Ba₃NiZn₂ (Pnma) was studied in r²SCAN, where its ωp equals 1.68 eV, its rms Fermi velocity ⟨v_F²⟩^(1/2) equals 2.11 ×10⁵ m/s, its product of electrical resistivity ρ and carrier mean free path λ equals 39.8 ×10⁻¹⁶ Ω m², its ωp,min equals 1.31 eV, its ωp,max equals 1.94 eV and its ρ0λ along the best axis equals 31.7 ×10⁻¹⁶ Ω m². Within r2SCAN+U, Ra₂ScUO₆ (Fm3̄m) is found to have a Vzz at the Ra nucleus of 0.00 ×10²¹ V/m², a Vzz at the Sc nucleus of 0.00 ×10²¹ V/m², a Vzz at the U nucleus of 0.00 ×10²¹ V/m², a Vzz at the O nucleus of 0.035 ×10²¹ V/m², a ηQ(O) of 0.00 and an abs(CQ) for O of 0.021 MHz. PtAuBi₆ (R3̄) was studied in r2SCAN+rVV10, where its minimum Pt–Bi interatomic distance equals 2.77 Å and its minimum Au–Bi interatomic distance equals 2.89 Å. Rb3PrTm2Te6 (C2/m) was studied in r2SCAN+rVV10 shifted to the HSE06 gap, where its n(589 nm, E ⊥ ab) equals 2.56, its refractive index nb at 589 nm equals 2.85 and its refractive index na at 589 nm equals 2.85. YMg₄Au (P6̄2m) was studied in r²SCAN, where its mean Y Bader volume equals 20.6 Å^3, its mean Mg Bader volume equals 15.8 Å^3 and its mean Au Bader volume equals 48.3 Å^3. Within r2SCAN+rVV10 shifted to the HSE06 gap, Sr₂InGaTe₅ (Cmc2₁) is found to have a refractive index na at 589 nm of 3.54, a refractive index nb at 589 nm of 3.24 and a refractive index for 589 nm light polarised parallel to the c-axis of 3.24. Within r2SCAN+rVV10, C₁₆H₁₂Br₂N₄Zn (P1̄) is found to have a minimum C–H interatomic distance of 1.08 Å, a minimum C–N interatomic distance of 1.31 Å, a minimum Zn–N interatomic distance of 2.06 Å and a minimum Zn–Br interatomic distance of 2.37 Å. CoSbS (Pca2₁) was studied in r²SCAN, where its minimum Co–S interatomic distance equals 2.31 Å and its minimum Sb–S interatomic distance equals 2.49 Å. Within HSE, Ag₆Se₂S (C2/c) is found to have a calculated VBM–CBM gap of 1.38 eV. Ba₂NdIrO₆ (Fm3̄m) was studied in r²SCAN, where its mean Ba Bader volume equals 23.6 Å^3, its mean Nd Bader volume equals 15.4 Å^3, its mean Ir Bader volume equals 10.9 Å^3 and its mean O Bader volume equals 13.5 Å^3. Within r²SCAN, BaScPt2Al (I-4m2) is found to have an ωp of 3.78 eV, an rms Fermi velocity ⟨v_F²⟩^(1/2) of 4.15 ×10⁵ m/s, a product of electrical resistivity ρ and carrier mean free path λ of 15.7 ×10⁻¹⁶ Ω m², an ωp,min of 3.36 eV, an ωp,max of 3.98 eV and a ρ0λ along the best axis of 13.6 ×10⁻¹⁶ Ω m². C₃₄H₄₄ (P1̄) was studied in r2SCAN+rVV10, where its elastic tensor component C11 equals 20.6 GPa, its elastic tensor component C12 equals 12.9 GPa, its elastic tensor component C13 equals 3.0 GPa, its elastic tensor component C22 equals 16.6 GPa, its elastic tensor component C23 equals 4.1 GPa and its elastic tensor component C33 equals 32.9 GPa.